{"formula": "c-silicon", "case": "complex formed by a substitutional Au dopant and interstitial H, charge -1, C1 but nearly Cs symmetry, atom: the defect's H, with 1 Au as neighbours", "xc": "r²SCAN", "single-atom (Einstein) wavenumber (stiffest axis, with all other atoms held) [cm-1]": 1919, "single-atom (Einstein) wavenumber (middle axis, with all other atoms held) [cm-1]": 464, "single-atom (Einstein) wavenumber (softest axis, with all other atoms held) [cm-1]": 458}